MgZr2Au3 (P4/mmm, tetragonal) was studied in HSE, where its ΔH_f equals -0.52 eV atom⁻¹.
Within DFT-LDA, Cd2Zn2STe3 (Amm2) (remark: doubtful: it includes the strain energy of another functional's geometry) is found to have a ΔH_f of -0.41 eV atom⁻¹.
Within GGA-PBEsol, CdAl4As4Te (R3m, rhombohedral) is found to have a ΔH_f of -0.37 eV atom⁻¹.
LaCo2Si (R-3m, rhombohedral) was studied in rVV10, where its ΔH_f equals -0.44 eV atom⁻¹.
W2HfMoS8 (P3m1, trigonal) was studied in rVV10, where its ΔH_f equals -1.00 eV atom⁻¹.
TiAgAl2 (P4mm) was studied in OFR2, where its ΔH_f equals -0.11 eV atom⁻¹.
Within MS2, TiSiC2 (Pmc2_1, orthorhombic) (remark: doubtful: it includes the strain energy of another functional's geometry) is found to have a ΔH_f of -0.10 eV atom⁻¹.
SrTaIr (P4/nmm, tetragonal) was studied in GGA-PBEsol, where its ΔH_f equals -0.31 eV atom⁻¹.